Compound & Space group & Theory & Remark & Bulk modulus [GPa] \\
\hline
RuPdP & F-43m & PBEsol & - & 236 \\
AgSnSiAs₃ & P1, No. 1 & PBEsol & - & 64 \\
Zr₂Ta₃Si₄ & P2₁/c, No. 14 & MACE-MPA-0 (machine-learned potential) & - & 193 \\
Pd₃Se₄ & C2/m, No. 12 & PBEsol & - & 94 \\
Rh₂NiPtGe₂ & P-4m2, No. 115 & r2SCAN & - & 193 \\
Sr4Pb4Si3Ge & Pm & MACE-MPA-0 (machine-learned potential) & - & 39 \\
Ti₄TaRu₃Al₂ & P4mm, No. 99 & PET-MAD-S 1.6 (machine-learned potential) & doubtful: it relaxed to a cell whose proportions differ from the given one's by over 8% & 156 \\
Ta3Mo5 & I4mm & EAM (force field) & - & 237 \\